Simulation summary

| compound | case | theory | remark | result |
|---|---|---|---|---|
| TiN(100) surface, no adsorbates or surface termination groups | reaction HfCp(NMe2)3 → Hf(C5H5)(NMe2)2* + NMe2* (dissociative adsorption), 1.16 nm² cell | r²SCAN+rVV10 | not checked against measurements; its electronic state is in doubt | adsorption energy before reaction (negative if bound) -2.13 eV; reaction energy (from the separated reactants to the product) -2.75 eV |
| paired Y_Hf and V_O at the 180° DW on (010) in o-HfO$_2$ (Pca2_1) | with the tetragonal pattern kept and the polar layers in register, charge +1, defect at (0, 0, 0) and (0.25, -0.25, 0.25) of the non-polar parent's cell, 3-fold O site, one defect per 53 Å² of wall, wall moving with oxygen staying in its cation tetrahedron | r²SCAN+rVV10 | not checked against measurements | barrier for the same area of wall without the defect 0.264 eV |